C20H40Cl2CoN8O6 in P-1 by r²SCAN+rVV10 => C 2p electron count per atom (filled states) 2.8, centroid of the occupied C 2p PDOS (E_VBM = 0) -6.21 eV, O 2p electron count per atom (filled states) 5.0, centroid of the occupied O 2p PDOS (E_VBM = 0) -5.55 eV, Cl 3p electron count per atom (filled states) 5.7, centroid of the occupied Cl 3p PDOS (E_VBM = 0) -2.64 eV
Pu3MgRb2O12 in P-1 by r²SCAN+U => O 2p electron count per atom (filled states) 4.5, centroid of the occupied O 2p PDOS (E_VBM = 0) -2.69 eV
Rb2Pt3Te4 in Fmmm by r²SCAN+rVV10 => Rb 4p electron count per atom (filled states) 6.0, centroid of the occupied Rb 4p PDOS (E_VBM = 0) -12.06 eV, Pt 5d electron count per atom (filled states) 9.1, centroid of the occupied Pt 5d PDOS (E_VBM = 0) -2.88 eV, Te 5s electron count per atom (filled states) 1.8, centroid of the occupied Te 5s PDOS (E_VBM = 0) -11.66 eV
Rb2Li2NpTe4 in C2/m by r²SCAN+rVV10 => Rb 4p electron count per atom (filled states) 6.0, centroid of the occupied Rb 4p PDOS (E_VBM = 0) -10.85 eV, Np 6d electron count per atom (filled states) 2.3, Np 5f electron count per atom (filled states) 4.0, centroid of the occupied Np 5f PDOS (E_VBM = 0) -0.81 eV, Te 5s electron count per atom (filled states) 1.7
AlGa2Au4Sr in R-3m by DFT (r2SCAN) => Al 3p electron count per atom (filled states) 2.3, centroid of the occupied Al 3p PDOS (EF = 0) -4.79 eV
Ta2Ti3B6 in Cmmm by DFT (r2SCAN) => Ti 3d electron count per atom (filled states) 2.8, centroid of the occupied Ti 3d PDOS (EF = 0) -2.18 eV, Ta 5d electron count per atom (filled states) 3.9, centroid of the occupied Ta 5d PDOS (EF = 0) -2.86 eV, B 2p electron count per atom (filled states) 2.6, centroid of the occupied B 2p PDOS (EF = 0) -4.22 eV
Y2CeTl3Te6 in C2/m by r²SCAN+rVV10 => Tl 6s electron count per atom (filled states) 1.9, centroid of the occupied Tl 6s PDOS (E_VBM = 0) -5.24 eV, Tl 6p electron count per atom (filled states) 1.0, Ce 5d electron count per atom (filled states) 1.8, Ce 4f electron count per atom (filled states) 1.2, centroid of the occupied Ce 4f PDOS (E_VBM = 0) -0.31 eV
C14H13CoNO7 in P-1 by r²SCAN+rVV10 => N 2p electron count per atom (filled states) 2.7, centroid of the occupied N 2p PDOS (E_VBM = 0) -6.67 eV, H 1s electron count per atom (filled states) 0.6, centroid of the occupied H 1s PDOS (E_VBM = 0) -7.40 eV, Co 3d electron count per atom (filled states) 7.2, centroid of the occupied Co 3d PDOS (E_VBM = 0) -1.86 eV